DFT results

Crystal; Case; Method; Remark; net charge on Al from ground-state IAO population analysis [e]
Al2O3 on Si(001); "Al atom (bonded to 4 O at 1.72 to 1.95 Å; 3.6 Å from the defect's centre; 3.0 Å into the amorphous Al2O3 from the interface) at a Si dangling bond (backed by two Si and one O) (charge +1; 0.1 Å into the Si from the interface) in a stack"; HSE06 hybrid DFT; one small model of the interface; 1.39
amorphous Al2O3 on amorphous InGaZnO4; "Al atom (bonded to 4 O at 1.70 to 1.79 Å; 2.1 Å from the defect's centre; 0.2 Å into the amorphous InGaZnO4 from the interface) at an O vacancy (charge +2; 0.2 Å into the amorphous InGaZnO4 from the interface) in a stack"; HSE06 hybrid DFT; "one small model of the interface; includes a wider rearrangement of the stack"; 1.28
Al2O3/Al0.25Ga0.75N(0001) interface; "Al atom (bonded to 4 O at 1.86 to 2.08 Å; 1.6 Å from the defect's centre; 4.1 Å into the amorphous Al2O3 from the interface at the Ga face (0001) of Al0.25Ga0.75N) at an O vacancy (charge 0; 3.6 Å into the amorphous Al2O3 from the interface at the Ga face (0001) of Al0.25Ga0.75N) in a stack"; HSE06 hybrid DFT; "one small model of the interface; the glass has partly ordered"; 0.87